With DFT (PBEsol), we obtain for Cu substituting for Ni at the Σ3 (111)[1-10] symmetric tilt grain boundary in NiAl with the CsCl structure (0.57 nm² per solute atom) (remark: not checked against measurements) an impurity segregation energy at the most favourable site with respect to a substitutional lattice site in bulk NiAl (negative = exothermic) of -0.21 eV.